rev-vdW-DF2 gives SrTiO3 (strontium titanate) (space group R3m) (+1.5% biaxial strain in the (11-20) plane) an average in-plane normal stress (+ tensile, − compressive) of 4.261 GPa.
DFT (LDA) predicts that ZrSiC2 (space group P3m1) has a m_e* of 0.72 mₑ.
DFT (LDA) gives Au3InSn4 (space group P-3m1) (-0.75% biaxial strain in the (11-20) plane) a cell volume per atom of 23.5 Å³/atom.
PET-OMat-S (machine-learned potential) gives ordered PtNiGe0.5Si1.5 (space group Pm) a Voigt–Reuss–Hill shear modulus of 64.33 GPa and an isotropic Young's modulus in the Voigt–Reuss–Hill (VRH) scheme of 170.2 GPa.
DFT-PBE gives Cu2Sc3GaO8 (space group R-3m) an a of 6.228 Å, a c-axis length of 14.77 Å, a density of 4.615 g/cm^3, a mean NN distance of 2.041 Å, a minimum first-shell coordination distance d_min of Cu of 1.980 Å and a d_max from Cu to its first coordination shell of 2.055 Å.
MS2 predicts that a sheet of GeI2 has an ionization energy of 5.99 eV.
DFT-PBE predicts that monoclinic zirconia has an E − E_fluorite of -70.67 meV atom⁻¹.
MACE-MPA-0 (machine-learned potential) gives TiSn3S4Te4 (space group C2/m) a ΔH_f of -0.43 eV atom⁻¹.